Computed values

Q: What does AM05 give for GeSi4C5 (I-4) (on the lattice of SnSi4C5) (remark: doubtful)?
A: The conduction-band effective mass is 0.31 m_e.

Task: estimate the PBE+D3 result for BP (F-43m) (on the lattice of BAs).
Answer: conduction-band effective mass 0.32 m_e
In the lab, unstrained BP (zincblende, F-43m) shows an electron mass of 0.67 m_e (300 K).

Q: What does DFT-r2SCAN give for Y3CF5 (P-62m) (at 2 GPa) (remark: doubtful)?
A: The conduction-band effective mass is 0.53 m_e.

Q: What does DFT-r2SCAN give for BiTaCl8 (P2)?
A: The conduction-band effective mass is 2.44 m_e.

Task: estimate the vdW-DF-cx result for ZnSnO2 (P4mm) (at 1.5 GPa).
Answer: conduction-band effective mass 0.48 m_e

Task: estimate the PBE+U result for Pb3ZrTi2O9 (P4mm).
Answer: conduction-band effective mass 1.05 m_e

Q: What does r²SCAN+rVV10 give for MnSbS3 (R-3) (-2.4% biaxial strain in the (0001) plane)?
A: The conduction-band effective mass is 0.98 m_e.

Q: What does DFT-PBE give for Al2PAs (R3m)?
A: The conduction-band effective mass is 0.32 m_e.

Task: estimate the DFT-PBE result for SnSi5 (P3m1) (remark: doubtful: the gap is so narrow that the bands may be inverted).
Answer: conduction-band effective mass 0.29 m_e

Q: What does DFT (LDA) give for KAsF6 (R-3)?
A: The conduction-band effective mass is 0.97 m_e.

Task: estimate the DFT-PBE result for Cd5HgTe6 (P3m1).
Answer: conduction-band effective mass 0.04 m_e

Q: What does SCAN give for Sc2In2AlN5 (I4mm)?
A: The conduction-band effective mass is 0.32 m_e.

Task: estimate the DFT (LDA) result for Ca2BiTaO6 (I4/m).
Answer: conduction-band effective mass 0.63 m_e

Task: estimate the rev-vdW-DF2 result for NaPS3 (C2/m).
Answer: conduction-band effective mass 1.70 m_e

Q: What does DFT-r2SCAN give for MgPb2TeO6 (Fm-3m) (+1.5% biaxial strain in the (001) plane)?
A: The conduction-band effective mass is 0.49 m_e.

Task: estimate the mBJ result for KLaTi2O6 (Fm-3m) (remark: doubtful).
Answer: conduction-band effective mass 0.98 m_e